First-principles data

BaTe3 (barium tritelluride) in P-42_1m by diffusion Monte Carlo on cohesion (with LDA's fixed nodes, against r2SCAN) => ΔE_coh (DMC − DFT) 0.09 eV atom⁻¹
Pt5Te4 in P21/c by r2SCAN+rVV10 => bulk modulus B0 132 GPa
NbTi3C in C2/m by r2SCAN meta-GGA => bulk modulus B0 153 GPa
CuGeON in Pmc2_1 by HSE06 hybrid DFT => calculated Eg^dir 2.70 eV, calculated fundamental gap including spin–orbit effects 2.31 eV